At the rVV10 level, InBiCl6 [P312] shows a mh* (harmonic average over directions) of 1.688 mₑ, an isotropic shear modulus μ (Hill approximation) of 5.31 GPa, an E_VRH of 13.97 GPa, a C11 of 27.94 GPa and a C12 of 14.08 GPa.

At the MGGAC level, trigonal Bi2STeCl2 [P3m1] shows a mh* (harmonic average over directions) of 1.996 mₑ.

According to rVV10, monoclinic Lu3H3I2ClBr3 [Cm] has a mh* (harmonic average over directions) of 1.405 mₑ, an isotropic shear modulus μ (Hill approximation) of 16.73 GPa, an E_VRH of 42.36 GPa and a Poisson's ratio (Voigt–Reuss–Hill average) of 0.266.

According to r²SCAN, SrOF [C2/m] (remark: doubtful) has a mh* (harmonic average over directions) of 9.092 mₑ.

At the LDA level, monoclinic Sc2AlN3 [P2_1/m] shows a mh* (harmonic average over directions) of 0.431 mₑ.

At the r²SCAN level, orthorhombic Ga2AlAs3 [C222_1] shows a mh* (harmonic average over directions) of 0.173 mₑ.

According to HLE17, SnTi2S6 [C2/m] (remark: doubtful) has a mh* (harmonic average over directions) of 0.660 mₑ.

According to r2SCAN+D4+SOC, tetragonal NaCu2PSe4 [I-42m] has a mh* (harmonic average over directions) of 0.753 mₑ.

According to AM05, tetragonal Li2TlPO4 [I-42m] (remark: doubtful) has a mh* (harmonic average over directions) of 0.885 mₑ.

At the r²SCAN level, MgPb4S5 [R3m] shows a mh* (harmonic average over directions) of 1.011 mₑ.

At the HLE16 level, monoclinic Ag2ZnSiS3Se [Cm] (remark: doubtful) shows a mh* (harmonic average over directions) of 1.210 mₑ.

At the mBJ level, In4C2SSe [I-4] shows a mh* (harmonic average over directions) of 0.278 mₑ.

At the r²SCAN level, cubic Zn6TiO8 [Fm-3m] shows a mh* (harmonic average over directions) of 0.872 mₑ.

According to PBEsol, CsRbAlInO4 [P2/m] (remark: doubtful) has a mh* (harmonic average over directions) of 1.235 mₑ.

At the rVV10 level, triclinic Al2SeSI2 [P-1] (remark: doubtful: it relaxed to a cell whose proportions differ from the given one's by over 8%) shows a mh* (harmonic average over directions) of 0.803 mₑ, an isotropic shear modulus μ (Hill approximation) of 8.08 GPa, an E_VRH of 21.00 GPa and a Poisson's ratio (Voigt–Reuss–Hill average) of 0.299.

At the TM level, monoclinic LuGdO4 [Cm] shows a mh* (harmonic average over directions) of 2.215 mₑ and a maximum site-projected spin moment of 6.747 μ_B.

According to AM05, CdSiF6 [R-3] (remark: doubtful) has a mh* (harmonic average over directions) of 2.586 mₑ.

According to r²SCAN, trigonal Ba2SF2 [P-3m1] (remark: doubtful) has a mh* (harmonic average over directions) of 2.619 mₑ.

At the r²SCAN level, YAgSe2 [P-421m] shows a mh* (harmonic average over directions) of 0.558 mₑ.

At the WC level, SnSi5 [I-4m2] (remark: doubtful: the gap is so narrow that the bands may be inverted) shows a mh* (harmonic average over directions) of 0.175 mₑ.

At the r2SCAN+D3(BJ) level, LuBi3O4Br4 [I4mm] shows a mh* (harmonic average over directions) of 1.156 mₑ, a maximum phonon frequency at Γ (simulation cell) of 548.3 cm⁻¹ and an enthalpy of mixing ΔH_mix from the P4/nmm end members LuOBr and BiOBr of 11.75 meV atom⁻¹.

According to AM05, LaGaSe2 [P21] has a mh* (harmonic average over directions) of 0.434 mₑ.

At the MS-B86bl level, monoclinic GaBi3Se3Te3 [Pm] (remark: doubtful: the gap is so narrow that the bands may be inverted) shows a mh* (harmonic average over directions) of 0.278 mₑ.

According to r²SCAN, monoclinic Cs2LaBiS4 [P2/m] has a mh* (harmonic average over directions) of 0.628 mₑ.